beta-gallia, Ga-site Cd, charge 0, spin 1/2, on the Ga site with 6 O at a mean 2.00 Å, about C1 symmetry, nucleus: O with 2 Ga at 1.88 to 2.02 Å and 1 Cd at 2.17 Å, with the most spin by HSE06 => l = 1 component of the spin population in the atom's PAW sphere 0.441 electrons
RuOF4(ads) → RuF4(ads) + O(ads) on Ru(0001) at a CH3 precoverage of 5.9 nm⁻², in-plane cell area 1.02 nm² by harmonic transition-state theory on optB88-vdW//rev-vdW-DF2 (remark: the same calculation in rev-vdW-DF2 missed its lab check on clean surfaces' barriers; any barrier to entering the layer is left out; may be too fast, as any rise to the separated fragments isn't counted) => log10 of the reactive sticking coefficient at 300 °C, neglecting site blocking by the layer 0.0
amorphous MgAl2O4, reaction Mg-O + HF → Mg-F + H-O of one molecule with one Mg-O bond, at one 1.96 Å bond picked for a low transition state, with the attacked Mg bonded to 5 O, and the leaving O to 2 Al and 1 Mg at angles of 109° and 133° to the bond by r2SCAN on r2SCAN+rVV10 geometries (remark: barely checked against measurements; a learned potential made the glass; other bonds change too; probably about 0.2 eV too low, to judge by coupled cluster on molecules; the search is unsure in glasses with a metal; includes the molecule's move from another atom, where it may react more easily; the attacked bond doesn't fully break) => energy barrier relative to the most stable pre-reaction complex at the bond 0.26 eV
HfO2/SiO2/(001) Si heterostructure, Hf atom (bonded to 7 O at 1.95 to 2.48 Å; 2.5 Å from the defect's centre; 4.7 Å into the amorphous HfO2 from the SiO2/HfO2 interface nearest the channel's upper face) at an O vacancy (charge +2; 4.5 Å into the amorphous HfO2 from the SiO2/HfO2 interface nearest the channel's upper face) in a stack by HSE06 ΔSCF (remark: atoms' shifts narrowly missed their lab check; one small model of the interface; includes a wider rearrangement of the stack; without the defect, a final state kept from drawing electrons into an empty level; a final state kept from drawing electrons into an empty level; the frozen core made Hf's shifts 21% too large in test molecules) => Hf 4f chemical shift relative to the same atom in the absence of the defect -0.25 eV
fluorinated α-Al2O3 (0001) surface with an F coverage of 10.2 nm⁻², reaction Al(acnac)3* → Al vacancy + Al(acnac)3(g) (acnac = 4-iminopent-2-en-2-olate) at a top Al atom (originally bonded to 3 F and 3 O), in a rebuilt form of the surface, 1.37 nm² cell by r2SCAN+rVV10 (remark: not checked against measurements; a state may be metastable; crowded by its periodic images; the surface has many rebuilt forms, and lower ones may exist) => energy required for desorption of the etch product 6.57 eV
Ni2Al3 (space group P-3m1), D513 structure, in shear on (0001) along [-12-10], other stresses relaxed by r2SCAN (remark: the indices depend on the axes' setting, which may be turned 180° about c from the usual one) => strain along the plane normal under 19.2% shear -0.6 %, strain along the plane normal under 20.1% shear -0.8 %, strain along the plane normal under 21% shear -1.2 %
a-InGaO (In:Ga = 2:1), O atom (bonded to 2 In and 2 Ga; 3.63 Å from the defect) at an O vacancy (charge +2; the missing O was bonded to 3 In; nearest metals In at 1.8 Å, In at 2.1 Å, In at 2.5 Å, In at 3.3 Å and Ga at 3.3 Å) by HSE06 on r2SCAN geometries (remark: such values missed their lab check; a learned potential made the glass; includes a lasting rearrangement of the glass) => ¹⁷O quadrupole coupling constant (C_Q) -3.54 MHz
argutite (germanium oxide), Ge-site Au, charge 0, spin 1/2, about C2h symmetry, nucleus: O with 3 Ge at 1.88 to 1.90 Å, 4.34 Å from the atom with the most spin, mean of 2 alike by HSE06 => isotropic hyperfine parameter a for ¹⁷O -5.49 MHz, electron–nuclear dipolar coupling constant T for ¹⁷O (A∥ = A_iso + 2T) -0.91 MHz, CQ(¹⁷O) 8.09 MHz, quadrupolar asymmetry parameter ηQ 0.08, net unpaired spin inside the atomic Voronoi polyhedron 0.005 electrons, s-projected spin magnetization within the atom's PAW sphere 0.001 electrons
Cl/Ge(100)-(2×1) with Cl-Ge-Ge-Cl dimers, etch step (*Ge)GeCl3 + HF(g) → *GeH + GeCl3F(g) (HF breaking the last Ge-Ge back bond; once the site has reacted with 2 Cl2), 1.28 nm² cell by r2SCAN+rVV10 (remark: includes the strain of a crowded layer; its k-points omit Γ, so the gap may be too wide; may include the relief of strain in an etched pit) => vacuum-aligned highest occupied level of the product slab, free of gaseous products -6.46 eV, vacuum-aligned lowest unoccupied level of the product slab, free of gaseous products -5.02 eV
antipolar orthorhombic (Pbca) Hf0.75Zr0.25O2 doped with 6.25 cat.% Ba, charge-compensated by oxygen vacancies on 3.12% of the O sites, stress-free, one quasi-random Hf23Zr7Ba2O62 cell by r2SCAN (remark: not checked against measurements) => total energy difference with respect to the polar Pca2_1 polymorph -27.0 meV per formula unit
LaAlO3 glass, reaction Al-O + CH3OH → Al-OCH3 + H-O of one molecule with one Al-O bond, at one 1.75 Å bond picked as typical, with the attacked Al bonded to 4 O, and the leaving O to 2 Al and 2 La at angles of 85°, 121° and 126° to the bond by PBE0-D3(BJ) on r2SCAN+rVV10 geometries (remark: a learned potential made the glass; the attacked bond doesn't fully break; a higher saddle may lie on the way) => calculated Eg(Γ) at the transition state 5.90 eV
wurtzite GaN (space group P63mc), Mn on Ga's site next to interstitial F, charge +1, spin 1, about Cs symmetry, nucleus: Ga with 4 N at 1.93 to 2.02 Å, 3.23 Å from the atom with the most spin by r2SCAN on HSE06 geometries (remark: may be spin-contaminated) => ⁶⁹Ga quadrupolar coupling constant CQ 20.2 MHz, net unpaired spin inside the atomic Voronoi polyhedron 0.009 electrons
Cu(111) (clean surface), O atom (in C10H14CuO4; bonded to C, and to Cu of the surface; one of 2 alike) of the adsorbed product of the step Cu(acac)2 → Cu(acac)* + acac*, coverage 1.14 per nm² by r2SCAN+rVV10 (remark: the product may have lower forms) => O-C bond distance 1.27 Å, adsorbate–surface O–Cu bond length 2.03 Å, z − z(top heavy atom of the adsorbate-free surface) 2.0 Å
gaseous AlHMe, name: hydrido(methyl)aluminium by binary-encounter-Bethe (BEB) theory on G0W0 levels//ωB97X-D3(BJ) (remark: not checked against measurements) => electron energy at the ionization cross section maximum 57 eV
amorphous 1:4:1 indium-gallium-zinc oxide, Ga atom (with a share of the trapped electrons; neighbours O at 1.86, 1.91 and 2.05 Å; nearest metal Zn at 2.39 Å; 3.89 Å from the defect) at an O vacancy holding one H (charge -1; as H on metal; the missing O was bonded to 1 In, 1 Ga and 2 Zn; nearest metals Zn at 1.9 Å, Zn at 2.0 Å, Ga at 2.2 Å, In at 2.2 Å and Ga at 3.4 Å) by r2SCAN (remark: such values missed their lab check; a learned potential made the glass; metals trap two of the electrons, and in HSE06 such forms are almost never as stable as charge +1; includes a lasting rearrangement of the glass) => nuclear quadrupole coupling constant C_Q of ⁷¹Ga 24.7 MHz, ηQ 0.77
amorphous In-Ga-Zn oxide (In:Ga:Zn = 1:2:1), O atom (bonded to 2 Ga and 1 Zn; to 2 Ga and 2 Zn without the defect; 2.85 Å from the defect) at interstitial H (charge -1; as a hydroxyl; nearest metals Zn at 2.3 Å, Zn at 2.4 Å, Ga at 2.6 Å, Zn at 2.8 Å and Ga at 3.1 Å) by r2SCAN (remark: not checked against measurements; a learned potential made the glass; metals trap two of the electrons, and in HSE06 such forms are almost never as stable as charge +1; without the cell's charged background, about 0.2 eV higher per unit of positive charge; with the core hole its sign may differ) => initial-state chemical shift of the O 1s binding energy from its mean in the defect-free film -0.31 eV, defect-induced initial-state shift in the O 1s binding energy of the same atom -0.56 eV
m-zirconium oxide, Zr-site Y paired with O-site C, charge 0, spin 1/2, on the O site with 3 Zr at a mean 2.09 Å, about C1 symmetry, nucleus: Y with 6 O at 2.17 to 2.36 Å and 1 C at 2.87 Å, part of the defect, 2.87 Å from the atom with the most spin by DD-PBE0 on HSE06 geometries (remark: the isotropic part lacks core polarization) => ⁸⁹Y Fermi contact coupling a_iso 1.54 MHz, A_dip(⁸⁹Y) (A∥ = A_iso + 2A_dip) -0.19 MHz
w-aluminium nitride, Al-site vanadium, charge 0, spin 1, about C3v symmetry, nucleus: V with 4 N at 1.96 to 2.01 Å, part of the defect and with the most spin by r2SCAN on HSE06 geometries (remark: transition-metal guests' couplings missed their lab check; the orbital term is left out, and may be large) => isotropic hyperfine constant a_iso of vanadium-51 -52.4 MHz, ⁵¹V anisotropic hyperfine coupling constant b (A∥ = A_iso + 2b) 11.8 MHz
amorphous HfO2 with a surface OH density of 6.7 nm⁻², surface O atom (bonded to H and Hf, and to Si of the adsorbate; donating an H bond to Cl; 0.1 Å below the adsorbate-free surface's top heavy atom; one of 2 alike) beside intact adsorbed Si2Cl6, coverage 0.84 per nm² by HSE06 ΔSCF on r2SCAN+rVV10 geometries (remark: its lab check passed, but had no case like this; one small patch, and a learned potential made the glass; at best metastable, as a reacted form is lower) => O 1s core-level binding energy (CLBE, from the surface's pre-adsorption vacuum level, aligned to one measured peak) 536.77 eV, O 1s chemical shift referenced to the substrate's own O 1s line 2.42 eV
titanium disilicide (space group Fddd), Ti-site Bi, rich limits set by the pure elements or spontaneous vacancies, ignoring other compounds by optB86b-vdW on r2SCAN geometries (remark: not checked against measurements) => heat of solution of bulk bismuth at the Ti-rich limit 5.78 eV, heat of solution of bulk bismuth at the Si-rich limit 4.12 eV
adsorbed CHOH on Ir(211) bearing 1.6 preadsorbed 1,1,1,5,5,5-hexafluoroacetylacetonate (hfac) groups per nm², 1.82 nm² cell, hfac: hexafluoroacetylacetonate by RPBE//rev-vdW-DF2 (remark: the same calculation in rev-vdW-DF2 missed its lab check on clean surfaces) => formation energy relative to CH4(g), H2O(g) and H2(g) 1.07 eV
unmodified aluminum (111), ordered monolayer of the sulfonic acid C4H10O3S (R-SO3H → RSO3* + ½ H2, R = butyl) by rev-vdW-DF2 (remark: not checked against measurements; a thicker slab binds a little more weakly; a small difference, which magnifies errors) => ΔE_rxn per additional molecule for a coverage change from 3.63 to 4.15 nm⁻² (exothermic if negative) -2.5 eV, ΔE_rxn per additional molecule for a coverage change from 4.15 to 4.84 nm⁻² (exothermic if negative) -1.3 eV
H-elimination step cyclo[C(CH2CH3)CH2CH2CH2CH2]* → cyclo[C(CH2CH3)CH2CH2CH2CH]* + H* on a CoSi2(110) slab with Co/Si termination by rev-vdW-DF2 => breaking C-H bond distance at the TS 1.50 Å, imaginary frequency of the transition state (magnitude, rigid slab) 612 cm-1, net Bader charge of the adsorbate at the transition state -0.21 e, ΔE_ZPE‡ for the forward reaction -0.12 eV
unmodified titanium (0001), ordered monolayer of the carboxylic acid C13H26O2 (R-COOH → RCOO* + ½ H2, R = dodecyl) by optB88-vdW on rev-vdW-DF2 geometries (remark: not checked against measurements; r2SCAN+rVV10's magnetism here may be an artefact; a small difference, which magnifies errors; at one density or more, a carboxylate has bent over, and binds through its carbon too; at one density or more, without spin, though the layer may be magnetic) => ΔE_rxn per additional molecule for a coverage change from 3.85 to 4.49 nm⁻² (exothermic if negative) -6.4 eV, ΔE_rxn per additional molecule for a coverage change from 4.49 to 5.39 nm⁻² (exothermic if negative) -4.3 eV